crystal; case; method; remark; lowest-formation-energy charge state across the whole amorphous InGaZn4O7 band gap [e]
F interstitial near the amorphous HfO2/amorphous InGaZn4O7 interface; 1.9 Å into the amorphous InGaZn4O7 from interface 1, bonded to 2 Zn at charge -1; HISS; "one site in one model; shallow levels aren't counted; includes a wider rearrangement of the stack; the defect moves or rebonds away from this site"; -1